First-principles data

transition-state theory on PBEsol with r2SCAN+rVV10's prefactor predicts that a single Cu adatom on a single pseudomorphic layer of Pd on W(110) (remark: not checked against measurements; the added element's arrangement is assumed) has a rate per path of hopping in the easiest direction (25 °C) of 1.6e+07 s⁻¹, a rate per path of hopping in the easiest direction (100 °C) of 1.6e+08 s⁻¹, a rate per path of hopping in the easiest direction (250 °C) of 2.3e+09 s⁻¹ and a rate per path of hopping in the easiest direction (400 °C) of 1e+10 s⁻¹.

transition-state theory on RPBE with r2SCAN+rVV10's prefactor predicts that a single Si adatom on bare CoSi2(111), ending in a Si-Co-Si trilayer (remark: the same calculation in r2SCAN+rVV10 missed its lab check on barriers) has a rate per path of hopping in the easiest direction (25 °C) of 34 s⁻¹, a rate per path of hopping in the easiest direction (100 °C) of 6500 s⁻¹, a rate per path of hopping in the easiest direction (250 °C) of 2.6e+06 s⁻¹ and a rate per path of hopping in the easiest direction (400 °C) of 7.3e+07 s⁻¹.

transition-state theory on rev-vdW-DF2 with r2SCAN+rVV10's prefactor predicts that an isolated Zn adatom on clean m-ZrO2(-111) (remark: the same calculation in r2SCAN+rVV10 missed its lab check on barriers; only a scale, as the barrier is under 3 kT) has a rate per path of hopping in the easiest direction (25 °C) of 1e+12 s⁻¹, a rate per path of hopping in the easiest direction (100 °C) of 1.8e+12 s⁻¹, a rate per path of hopping in the easiest direction (250 °C) of 3.6e+12 s⁻¹ and a rate per path of hopping in the easiest direction (400 °C) of 5.2e+12 s⁻¹.

transition-state theory on r2SCAN+rVV10 predicts that a W monomer on Ir(111) (remark: this method missed its lab check on barriers) has a rate per path of hopping in the easiest direction (25 °C) of 15 s⁻¹, a rate per path of hopping in the easiest direction (100 °C) of 2900 s⁻¹, a rate per path of hopping in the easiest direction (250 °C) of 1.1e+06 s⁻¹ and a rate per path of hopping in the easiest direction (400 °C) of 3e+07 s⁻¹.

transition-state theory on PBEsol with r2SCAN+rVV10's prefactor predicts that a single Rh adatom on 1 ML pseudomorphic Rh/Ru(0001) (remark: not checked against measurements; the added element's arrangement is assumed) has a rate per path of hopping in the easiest direction (25 °C) of 2.2e+09 s⁻¹, a rate per path of hopping in the easiest direction (100 °C) of 8.5e+09 s⁻¹, a rate per path of hopping in the easiest direction (250 °C) of 4e+10 s⁻¹ and a rate per path of hopping in the easiest direction (400 °C) of 9.6e+10 s⁻¹.

transition-state theory on PBEsol with r2SCAN+rVV10's prefactor gives a single Co adatom on Mo(110) with Al in a quarter of its top layer (remark: not checked against measurements; functionals disagree on its spin; the added element's arrangement is assumed) a rate per path of hopping in the easiest direction (25 °C) of 0.034 s⁻¹, a rate per path of hopping in the easiest direction (100 °C) of 20 s⁻¹, a rate per path of hopping in the easiest direction (250 °C) of 28000 s⁻¹ and a rate per path of hopping in the easiest direction (400 °C) of 1.5e+06 s⁻¹.

transition-state theory on r2SCAN+rVV10 gives Pb_1 on monolayer MoS2 (remark: this method missed its lab check on barriers; the prefactor is assumed, and may be tenfold off) a rate per path of hopping in the easiest direction (25 °C) of 1.2e+10 s⁻¹, a rate per path of hopping in the easiest direction (100 °C) of 5.4e+10 s⁻¹ and a rate per path of hopping in the easiest direction (250 °C) of 3.1e+11 s⁻¹.

transition-state theory on PBEsol with r2SCAN+rVV10's prefactor predicts that a single Ru adatom on a single pseudomorphic layer of Nb on Ta(110) (remark: not checked against measurements; the added element's arrangement is assumed) has a rate per path of hopping in the easiest direction (25 °C) of 1600 s⁻¹, a rate per path of hopping in the easiest direction (100 °C) of 100000 s⁻¹, a rate per path of hopping in the easiest direction (250 °C) of 1.1e+07 s⁻¹ and a rate per path of hopping in the easiest direction (400 °C) of 1.6e+08 s⁻¹.

transition-state theory on PBEsol gives a single Ag adatom on one layer of pseudomorphic Ag on Pt(111) (remark: not checked against measurements; the added element's arrangement is assumed; only a scale, as the barrier is under 3 kT) a rate per path of hopping in the easiest direction (25 °C) of 1.2e+11 s⁻¹, a rate per path of hopping in the easiest direction (100 °C) of 1.9e+11 s⁻¹, a rate per path of hopping in the easiest direction (250 °C) of 3.3e+11 s⁻¹ and a rate per path of hopping in the easiest direction (400 °C) of 4.5e+11 s⁻¹.

transition-state theory on r2SCAN+rVV10 predicts that a single Ir atom adsorbed on graphene (remark: this method missed its lab check on barriers; only a scale, as the barrier is under 3 kT) has a rate per path of hopping in the easiest direction (100 °C) of 7.8e+10 s⁻¹, a rate per path of hopping in the easiest direction (250 °C) of 1.7e+11 s⁻¹ and a rate per path of hopping in the easiest direction (400 °C) of 2.7e+11 s⁻¹.

transition-state theory on r2SCAN+rVV10 gives Mo/WC(0001) (W-terminated, clean), single adatom (remark: this method missed its lab check on barriers) a rate per path of hopping in the easiest direction (25 °C) of 280000 s⁻¹, a rate per path of hopping in the easiest direction (100 °C) of 6.9e+06 s⁻¹, a rate per path of hopping in the easiest direction (250 °C) of 2.7e+08 s⁻¹ and a rate per path of hopping in the easiest direction (400 °C) of 2e+09 s⁻¹.

transition-state theory on r2SCAN+rVV10 predicts that a single Au_ad on clean Al2O3(0001) (α phase) (remark: this method missed its lab check on barriers) has a rate per path of hopping in the easiest direction (25 °C) of 1.1e+08 s⁻¹, a rate per path of hopping in the easiest direction (100 °C) of 7.7e+08 s⁻¹, a rate per path of hopping in the easiest direction (250 °C) of 6.8e+09 s⁻¹ and a rate per path of hopping in the easiest direction (400 °C) of 2.3e+10 s⁻¹.